## Mo5 Ta3 (P-4m2, tetragonal)
r2SCAN results
phonon-limited resistivity at 300 K: 5.9 μΩ cm

## Ag1 Ru1 V1 Zn1 (F-43m, cubic)
optB88-vdW results
net moment: 0.29 μB/atom